DFT results

r2SCAN gives orthorhombic TiW2NbSi4 in No. 25 an electronic DOS in a window of about ±0.4 eV centered on the Fermi energy of 0.442 states/eV per atom.

BLYP predicts that monoclinic CoNiCuAl3 in No. 5 has an electronic DOS in a window of about ±0.4 eV centered on the Fermi energy of 0.410 states/eV per atom.

r2SCAN predicts that P at the Te position (next to 3 Ge and 3 Sb) in trigonal Ge2SbGaTe5 in No. 156 (doped with 20% phosphorus) has an electronic DOS in a window of about ±0.4 eV centered on the Fermi energy of 0.346 states/eV per atom.

r2SCAN predicts that K at the La position (site 1 of 2) in trigonal LaY in No. 156 (doped with 12.5% potassium) has an electronic DOS in a window of about ±0.4 eV centered on the Fermi energy of 1.480 states/eV per atom.

PBEsol predicts that a neutral Ti vacancy in Hf4TiC5 in R-3m (40-atom cell) has an electronic DOS in a window of about ±0.4 eV centered on the Fermi energy of 0.252 states/eV per atom.

r2SCAN predicts that a neutral N-site vacancy (next to 4 Hf and 2 Ti) in tetragonal HfTiN2 in No. 123 (periodic cell with 32 atoms) has an electronic DOS in a window of about ±0.4 eV centered on the Fermi energy of 0.414 states/eV per atom.

PBEsol gives C14 SrMg2 an electronic DOS in a window of about ±0.4 eV centered on the Fermi energy of 0.738 states/eV per atom.

rVV10 gives rhombohedral PbSnSe2Te in No. 160 an electronic DOS in a window of about ±0.4 eV centered on the Fermi energy of 0.501 states/eV per atom.

PBEsol predicts that Mg at the Zn position (next to 8 Al and 4 Zn) in monoclinic Zn3Al5 in No. 10 (1 of 12 replaced) (remark: doubtful: the k-mesh, or the interpolation on it, may be too coarse) has an electronic DOS in a window of about ±0.4 eV centered on the Fermi energy of 0.328 states/eV per atom.

PBE+D3(BJ) gives a neutral Sn-site vacancy in trigonal SnGe5Si2 in No. 156 (periodic cell with 32 atoms) an electronic DOS in a window of about ±0.4 eV centered on the Fermi energy of 0.236 states/eV per atom.

WC gives Zr3WCoRuSi3 in Pm an electronic DOS in a window of about ±0.4 eV centered on the Fermi energy of 0.502 states/eV per atom.

PBE predicts that monoclinic TaNbW2Te8 in No. 6 has an electronic DOS in a window of about ±0.4 eV centered on the Fermi energy of 0.371 states/eV per atom.

LDA gives MnFe2Ni9 in P4/mmm an electronic DOS in a window of about ±0.4 eV centered on the Fermi energy of 0.929 states/eV per atom, a spin polarisation near the Fermi level of -28.36 % and a largest local magnetic moment (spin contribution) of 2.986 μ_B.

r2SCAN+rVV10 predicts that I substituting for Te (site 1 of 2) in Sn2SSeTe2 in P3m1 (1 in 8) has an electronic DOS in a window of about ±0.4 eV centered on the Fermi energy of 0.287 states/eV per atom.

r2SCAN gives gamma-TiAl in P4/mmm an electronic DOS in a window of about ±0.4 eV centered on the Fermi energy of 0.796 states/eV per atom, a Drude plasma energy ħω_p averaged over directions of 5.011 eV, a Drude plasma frequency for light polarized in the basal plane of 5.198 eV, a c-axis unscreened plasma energy of 4.613 eV, a (ρλ)_avg over directions of 9.117 10⁻¹⁶ Ω m² and a basal-plane ρλ of 8.480 10⁻¹⁶ Ω m².

r2SCAN gives spinel copper cobalt sulfide an electronic DOS in a window of about ±0.4 eV centered on the Fermi energy of 0.462 states/eV per atom.

PBEsol gives Nb3VO8 in C222 an electronic DOS in a window of about ±0.4 eV centered on the Fermi energy of 0.314 states/eV per atom.

SCAN predicts that monoclinic MoWO5 in No. 6 has an electronic DOS in a window of about ±0.4 eV centered on the Fermi energy of 0.313 states/eV per atom.

PBE predicts that a Ni substitutional in face-centered cubic cobalt (doped with 6.25% nickel) has an electronic DOS in a window of about ±0.4 eV centered on the Fermi energy of 1.156 states/eV per atom, a spin polarisation near the Fermi level of -68.90 %, a net spin magnetic moment per cell of 25.47 μ_B and a largest local magnetic moment (spin contribution) of 1.680 μ_B.

optB86b-vdW predicts that rhombohedral W3Mo in No. 166 ((0001) biaxial strain ε = +1% (a {111} plane of the underlying cubic structure)) (remark: doubtful) has an electronic DOS in a window of about ±0.4 eV centered on the Fermi energy of 0.530 states/eV per atom.

r2SCAN predicts that Si at the C position (site 1 of 2) in rhombohedral Zr3C2 in No. 160 (doped with 25% silicon) (remark: doubtful: the average over energy may be far from the value at the Fermi level itself, and can even change the other way) has an electronic DOS in a window of about ±0.4 eV centered on the Fermi energy of 0.550 states/eV per atom.

LDA gives SnPtSe4 in P-3m1 an electronic DOS in a window of about ±0.4 eV centered on the Fermi energy of 0.245 states/eV per atom.

r2SCAN+rVV10 predicts that L12 AgAu3 has an electronic DOS in a window of about ±0.4 eV centered on the Fermi energy of 0.259 states/eV per atom, an arithmetic mean of the Voigt and Reuss shear moduli of 27.50 GPa, a VRH Young's modulus of 77.86 GPa and a mixing energy relative to Ag and Au in the Fm-3m structure of -57.64 meV atom⁻¹.

TPSS gives B at the Si position (site 1 of 5) in hexagonal CSi5 in No. 187 (doped with 10% boron) an electronic DOS in a window of about ±0.4 eV centered on the Fermi energy of 0.149 states/eV per atom.

PBE predicts that Ge at the Si position (site 1 of 2) in orthorhombic IrPtSi2 in No. 31 (1 of 16 replaced) has an electronic DOS in a window of about ±0.4 eV centered on the Fermi energy of 0.162 states/eV per atom.

r2SCAN+D3(BJ) predicts that trigonal Ga2AsSb in No. 156 has an electronic DOS in a window of about ±0.4 eV centered on the Fermi energy of 0.034 states/eV per atom.

r2SCAN+rVV10 predicts that O at the C position in hexagonal TaMoC2 in No. 187 (1 of 24 replaced) has an electronic DOS in a window of about ±0.4 eV centered on the Fermi energy of 0.433 states/eV per atom.

r2SCAN predicts that the neutral Pt self-interstitial in orthorhombic Pt4GeSi3 in No. 26 (periodic cell with 32 atoms) has an electronic DOS in a window of about ±0.4 eV centered on the Fermi energy of 0.236 states/eV per atom.

PBEsol gives a neutral Zr-site vacancy in cubic HfZr3N4 in No. 221 (periodic cell with 32 atoms) an electronic DOS in a window of about ±0.4 eV centered on the Fermi energy of 0.310 states/eV per atom.

SCAN gives orthorhombic YAg2Au2In in No. 44 an electronic DOS in a window of about ±0.4 eV centered on the Fermi energy of 0.138 states/eV per atom.

LDA predicts that Sc substituting for Ti in TiSi in Cmmm (1 in 16) has an electronic DOS in a window of about ±0.4 eV centered on the Fermi energy of 0.602 states/eV per atom.

PBE+D3 predicts that In substituting for Sn (next to 4 Ge) in Sn2GeSi in P3m1 (1 in 16) has an electronic DOS in a window of about ±0.4 eV centered on the Fermi energy of 0.141 states/eV per atom.